Simulation summary

Crystal, Space group, Method, Result
hexagonal Ce4OS6, "P63mc, #186", r²SCAN, resistivity times mean free path along worst axis 326 ×10⁻¹⁶ Ω m²; spin polarisation of current 100 %
orthorhombic V2Pd8Si, "Immm, #71", r²SCAN, resistivity times mean free path along worst axis 41.0 ×10⁻¹⁶ Ω m²